DFT results

TASK on r2SCAN+rVV10 geometries gives a shorted capacitor of polar (Pca21) ZrO2 (001) between Ti-ended TiN(111) electrodes (8 cation planes thick, rock-salt TiN strained to fit the film, abrupt single-domain model, polarization counted from cubic fluorite, with 1 O removed for each outermost cation at its top interface, at the bottom electrode) (remark: the same calculation in r2SCAN+rVV10 missed its lab check; a band edge is near the Fermi level in r2SCAN+rVV10, so carriers may spill into the film; electrons in the film probably pin an interface's barrier; includes any change in the interface's bonding) a change in the electron barrier on polarization switching (pointing away from the electrode minus toward it) of 0.75 eV.